First-principles data

| compound | symmetry | system | theory | δ(Sb) relative to InSb [mm/s] | quadrupole coupling eQV_zz at the Sb site [mm/s] | V_zz at the Sb nucleus [×10²¹ V/m²] | EFG asymmetry parameter η at the Sb site |
|---|---|---|---|---|---|---|---|
| AuSbSnTe3 | P21/m | Mössbauer signal from 121Sb nuclei | r2SCAN+rVV10 | -6.08 | -0.64 | 1.46 | 0.90 |
| KHgSb | P63/mmc | 121Sb Mössbauer spectrum | r2SCAN+rVV10 | 0.20 | 14.55 | -33.2 | 0.00 |
| Rb2K2ZnSb2 (rubidium potassium zinc antimonide) | R-3m | Mössbauer signal from 121Sb nuclei | r2SCAN+rVV10 | 0.77 | -4.86 | 11.1 | 0.00 |
| Ba8BiSb3At4 | R-3m | 121Sb Mössbauer spectrum | r2SCAN+rVV10 | 1.15 | -1.99 | 4.53 | 0.08 |